crystal	symmetry	theory	mean Li–neighbor distance (6 nearest neighbors) [angstrom]	mean Na–neighbor distance (6 nearest neighbors) [angstrom]
Na2LiCo3O6	C2/m, no. 12	GGA-PBEsol	2.224	2.260